Calculated properties

We ran r2SCAN+U on Bi₂NiO₆Zr in P2₁/c and found that its average on-site force constant of Bi is 173 N/m, its average on-site force constant of Ni is 154 N/m, its average on-site force constant of Zr is 312 N/m and its average on-site force constant of O is 141 N/m.

When As₂CaPd₂ in I4/mmm is calculated with r2SCAN, the average on-site force constant of Ca is 47 N/m, the average on-site force constant of Pd is 66 N/m and the average on-site force constant of As is 128 N/m.

We ran r2SCAN+rVV10 on Ca2As in I4/mmm and found that its average on-site force constant of Ca is 67 N/m and its average on-site force constant of As is 69 N/m.

We ran r2SCAN on CsLuO₈W₂ in P2/c and found that its average on-site force constant of Cs is 33 N/m, its average on-site force constant of Lu is 222 N/m, its average on-site force constant of W is 862 N/m and its average on-site force constant of O is 265 N/m.

When NiO₆SnTe in P3̄1c is calculated with r2SCAN+U, the average on-site force constant of Ni is 249 N/m, the average on-site force constant of Sn is 343 N/m, the average on-site force constant of Te is 724 N/m and the average on-site force constant of O is 244 N/m.

When CrF₆Nb in P1̄ is calculated with r2SCAN+U, the average on-site force constant of Cr is 228 N/m, the average on-site force constant of Nb is 518 N/m and the average on-site force constant of F is 126 N/m.

We ran r2SCAN on BaSrF2 in R-3m and found that its average on-site force constant of Ba is 73 N/m, its average on-site force constant of Sr is 63 N/m and its average on-site force constant of F is 47 N/m.

We ran r2SCAN on calcium scandium silicate garnet and found that its average on-site force constant of Ca is 138 N/m, its average on-site force constant of Sc is 285 N/m, its average on-site force constant of Si is 682 N/m and its average on-site force constant of O is 275 N/m.